{"formula": "ZnO", "sg": "F-43m", "xc": "DFT-LDA", "remark": "doubtful: it includes the strain energy of another functional's geometry", "energy relative to the P42/mnm phase [meV atom⁻¹]": -30.76}
{"formula": "Ta", "sg": "Fm-3m", "xc": "revPBE", "remark": "doubtful: it includes the strain energy of another functional's geometry", "energy relative to the P42/mnm phase [meV atom⁻¹]": 234.5}